At the Meep, on r2SCAN with the gap of HSE06 level, Li2Ti4O9 (lithium titanium oxide) [P3c1, #158] shows a metalens zone efficiency at 365 nm of 86 %.
At the Meep, on r2SCAN with the gap of HSE06 level, PbHfO3 (lead hafnium oxide) [R3c, #161] shows a metalens zone efficiency at 365 nm of 86 %.
According to Meep, on r2SCAN with the gap of HSE06, NbSbO4 [Pna21] has a metalens zone efficiency at 365 nm of 90 %.
At the Meep, on r2SCAN with the gap of HSE06 level, Sc2Ti5O13 (scandium titanium oxide) [P-1, #2] shows a metalens zone efficiency at 365 nm of 86 %.